Computed values

- Ga3Al4SbAs6 in Imm2: hybrid DFT (HSE06) theoretical bandgap 1.38 eV
- Co2ZnB2 in Pmmn, orthorhombic: DFT (r2SCAN) theoretical bandgap 0.00 eV
- hexagonal K<sub>3</sub>DySc<sub>2</sub>O<sub>6</sub> in P6<sub>3</sub>/mcm: hybrid DFT (HSE06) (remark: 4f levels left out) theoretical bandgap 5.50 eV
- cubic Li<sub>3</sub>La<sub>3</sub>W<sub>2</sub>O<sub>12</sub> in Ia-3d: DFT (r2SCAN) theoretical bandgap 3.67 eV